an adlayer of CH3O on Mo/Si-terminated tetragonal MoSi2(110), 1.25 nm² cell | r2SCAN+rVV10//rev-vdW-DF2 (remark: not checked against measurements) | coverage-dependent average formation energy per adsorbate, θ = 0.8 nm⁻², relative to CH₄, H₂O and H₂ in the gas phase: 0.29 eV | coverage-dependent average formation energy per adsorbate, θ = 2.4 nm⁻², relative to CH₄, H₂O and H₂ in the gas phase: 0.33 eV | coverage-dependent average formation energy per adsorbate, θ = 4.0 nm⁻², relative to CH₄, H₂O and H₂ in the gas phase: 0.39 eV | coverage-dependent average formation energy per adsorbate, θ = 5.6 nm⁻², relative to CH₄, H₂O and H₂ in the gas phase: 0.44 eV | coverage-dependent average formation energy per adsorbate, θ = 6.4 nm⁻², relative to CH₄, H₂O and H₂ in the gas phase: 0.48 eV | coverage-dependent average formation energy per adsorbate, θ = 7.2 nm⁻², relative to CH₄, H₂O and H₂ in the gas phase: 0.50 eV
atomic I adlayer on Ni/Si-terminated NiSi(111), surface cell area 1.16 nm² | r2SCAN+rVV10//rev-vdW-DF2 (remark: not checked against measurements; at best metastable in rev-vdW-DF2) | average formation energy per adsorbed species at 8.6 per square nanometre, relative to I2 in the gas phase: -1.00 eV
H/Al₃Ta(110) adlayer system with atomic H on the Al termination, surface cell area 1.4 nm² | rev-vdW-DF2 (remark: not checked against measurements) | average formation energy per adsorbed species at 0.7 per square nanometre, relative to H₂ in the gas phase: 0.06 eV | average formation energy per adsorbed species at 6.5 per square nanometre, relative to H₂ in the gas phase: -0.13 eV | average formation energy per adsorbed species at 8.6 per square nanometre, relative to H₂ in the gas phase: -0.14 eV | average formation energy per adsorbed species at 10.8 per square nanometre, relative to H₂ in the gas phase: -0.14 eV | average formation energy per adsorbed species at 12.9 per square nanometre, relative to H₂ in the gas phase: -0.14 eV
layer of C adatoms on the (111) surface of Mo, surface cell area 1.2 nm² | r2SCAN+rVV10//rev-vdW-DF2 (remark: the surface itself rearranges) | E_form per adsorbate (mean, 5.8 nm⁻², reference states CH₄(g), H₂(g)): 1.07 eV | E_form per adsorbate (mean, 7.5 nm⁻², reference states CH₄(g), H₂(g)): 1.06 eV | E_form per adsorbate (mean, 8.3 nm⁻², reference states CH₄(g), H₂(g)): 1.12 eV
an adlayer of atomic N on Si-terminated C54-TiSi2(111), 1.36 nm² cell | rev-vdW-DF2 (remark: not checked against measurements; the surface itself rearranges; lies above a mixture of thinner and denser layers in rev-vdW-DF2) | average formation energy per adsorbed species at 6.6 per square nanometre, relative to N₂ in the gas phase: -1.25 eV | average formation energy per adsorbed species at 8.8 per square nanometre, relative to N₂ in the gas phase: -1.20 eV | average formation energy per adsorbed species at 13.2 per square nanometre, relative to N₂ in the gas phase: -1.19 eV | average formation energy per adsorbed species at 15.4 per square nanometre, relative to N₂ in the gas phase: -1.17 eV
layer of Cl adatoms on the (111) surface of Rh, surface cell area 1.01 nm² | r2SCAN+rVV10//rev-vdW-DF2 (remark: the slab's lower magnetic state isn't used) | average formation energy per adsorbed species at 1.0 per square nanometre, relative to Cl₂ in the gas phase: -2.50 eV | average formation energy per adsorbed species at 3.0 per square nanometre, relative to Cl₂ in the gas phase: -2.49 eV | average formation energy per adsorbed species at 4.0 per square nanometre, relative to Cl₂ in the gas phase: -2.48 eV | average formation energy per adsorbed species at 6.0 per square nanometre, relative to Cl₂ in the gas phase: -2.35 eV | average formation energy per adsorbed species at 7.0 per square nanometre, relative to Cl₂ in the gas phase: -2.27 eV | average formation energy per adsorbed species at 7.9 per square nanometre, relative to Cl₂ in the gas phase: -2.15 eV
adlayer of Cp on Ru(10-11), surface cell area 0.93 nm² | r2SCAN+rVV10//rev-vdW-DF2 (remark: not checked against measurements) | E_form per adsorbate (mean, 1.1 nm⁻², reference states CH₄(g), H₂(g)): 3.70 eV | E_form per adsorbate (mean, 2.2 nm⁻², reference states CH₄(g), H₂(g)): 3.90 eV | E_form per adsorbate (mean, 3.2 nm⁻², reference states CH₄(g), H₂(g)): 4.13 eV
atomic H adlayer on N/Ti-terminated TiN(100), surface cell area 1.07 nm² | r2SCAN+rVV10//rev-vdW-DF2 (remark: not checked against measurements) | average formation energy per adsorbed species at 0.9 per square nanometre, relative to H₂ in the gas phase: 0.09 eV | average formation energy per adsorbed species at 3.7 per square nanometre, relative to H₂ in the gas phase: 0.25 eV | average formation energy per adsorbed species at 5.6 per square nanometre, relative to H₂ in the gas phase: 0.27 eV | average formation energy per adsorbed species at 9.3 per square nanometre, relative to H₂ in the gas phase: 0.28 eV | average formation energy per adsorbed species at 11.2 per square nanometre, relative to H₂ in the gas phase: 0.33 eV